At the r²SCAN level, Hf3GeO8 [No. 121] shows a calculated density of 9.42 g/cm3, an energy relative to competing phases of 12 meV/atom and a cohesive energy Ec of 7.11 eV/atom.
At the r2SCAN+rVV10 level, Tl2HgSnSe4 [I-42m] shows a calculated density of 7.76 g/cm3, an energy relative to competing phases of -14 meV/atom and a cohesive energy Ec of 2.90 eV/atom. As measured, it has a density of 7.7871 g/cm³ (tetragonal, X-ray density).
At the r²SCAN level, RuSn2 [No. 140] shows a calculated density of 9.57 g/cm3, an energy relative to competing phases of 68 meV/atom, a cohesive energy Ec of 4.37 eV/atom and an electronic DOS g(EF) of 0.57 per eV per atom.
According to r2SCAN+rVV10, LiSiBO4 [No. 148] has a calculated density of 1.67 g/cm3 and a cohesive energy Ec of 6.01 eV/atom.
At the r²SCAN level, CsLuF4 [No. 129] shows a calculated density of 5.34 g/cm3, an energy relative to competing phases of 48 meV/atom and a cohesive energy Ec of 5.32 eV/atom.
According to r²SCAN, BiAlWO6 [No. 143] has a calculated density of 7.60 g/cm3, an energy relative to competing phases of 31 meV/atom and a cohesive energy Ec of 5.76 eV/atom.
According to r²SCAN, AsPSe3 [No. 146] has a calculated density of 4.50 g/cm3, an energy relative to competing phases of 93 meV/atom and a cohesive energy Ec of 2.79 eV/atom.
At the r²SCAN level, TlCdAsTe3 [No. 7] shows a calculated density of 6.39 g/cm3, an energy relative to competing phases of 62 meV/atom and a cohesive energy Ec of 2.37 eV/atom.
According to r²SCAN, KSrNb2O6 [No. 123] has a calculated density of 5.24 g/cm3, an energy relative to competing phases of -19 meV/atom, a cohesive energy Ec of 6.24 eV/atom and an electronic DOS g(EF) of 0.19 per eV per atom.
At the r2SCAN+rVV10 level, Rb3Ta2NCl10 [No. 139] shows a calculated density of 3.65 g/cm3, an energy relative to competing phases of -32 meV/atom and a cohesive energy Ec of 4.26 eV/atom.
According to r2SCAN+rVV10, Li2Br3O2(ClO2) [P-1] has a calculated density of 3.29 g/cm3, an energy relative to competing phases of 178 meV/atom and a cohesive energy Ec of 2.66 eV/atom.
At the LDA level, Tl6Si2O7 [No. 148] shows a calculated density of 7.45 g/cm3.
At the r²SCAN level, Y4P3Se [Pm-3m] shows a calculated density of 4.75 g/cm3, an energy relative to competing phases of 19 meV/atom, a cohesive energy Ec of 5.61 eV/atom and an electronic DOS g(EF) of 0.20 per eV per atom.
According to r2SCAN+rVV10, Y2SbO2 [P-3m1] has a calculated density of 5.85 g/cm3, an energy relative to competing phases of 74 meV/atom, a cohesive energy Ec of 6.38 eV/atom and an electronic DOS g(EF) of 0.25 per eV per atom.
According to r2SCAN+rVV10, ThCoBi [No. 216] has a calculated density of 11.70 g/cm3, an energy relative to competing phases of 62 meV/atom and a cohesive energy Ec of 5.08 eV/atom.
At the r²SCAN level, YSnSbO6 [No. 150] shows a calculated density of 6.28 g/cm3, an energy relative to competing phases of 113 meV/atom and a cohesive energy Ec of 5.26 eV/atom.
According to r²SCAN, Na4MoO5 [No. 79] has a calculated density of 3.59 g/cm3, an energy relative to competing phases of 6 meV/atom and a cohesive energy Ec of 4.47 eV/atom.
According to r²SCAN, PdP4 [No. 14] has a calculated density of 4.50 g/cm3, a cohesive energy Ec of 3.78 eV/atom and an electronic DOS g(EF) of 0.47 per eV per atom.
According to r²SCAN, Li8TiS6 [No. 185] has a calculated density of 1.80 g/cm3, an energy relative to competing phases of 19 meV/atom and a cohesive energy Ec of 3.84 eV/atom.
According to r2SCAN+rVV10, CaB2N2H10 [C2] has a calculated density of 1.38 g/cm3, an energy relative to competing phases of 37 meV/atom and a cohesive energy Ec of 3.68 eV/atom.
According to r2SCAN+rVV10, HgAsO3 [No. 162] has a calculated density of 6.89 g/cm3, an energy relative to competing phases of -9 meV/atom and a cohesive energy Ec of 3.53 eV/atom.
According to r²SCAN, AgBi2S3Cl [P21/m] has a calculated density of 6.31 g/cm3, an energy relative to competing phases of 49 meV/atom and a cohesive energy Ec of 2.99 eV/atom.
At the r2SCAN+rVV10 level, KHfS2 [No. 166] shows a calculated density of 5.41 g/cm3, an energy relative to competing phases of 22 meV/atom, a cohesive energy Ec of 5.16 eV/atom and an electronic DOS g(EF) of 0.33 per eV per atom.
At the r²SCAN level, beta-Mg2P2O7 [No. 12] shows a calculated density of 3.15 g/cm3, an energy relative to competing phases of -20 meV/atom and a cohesive energy Ec of 5.50 eV/atom. In experiments on Mg2P2O7 (monoclinic, P21/c), the density is 3.058 g/cm³.